First-principles data

BaZnO2 (barium zinc oxide) (space group P3121, #152)
functional: PET-OMat-S+D3(BJ) (machine-learned potential)
bulk modulus: 87 GPa

Ca2Mg3Zn intermetallic (space group P63/mmc, #194)
functional: MACE-MPA-0 (machine-learned potential)
bulk modulus: 32 GPa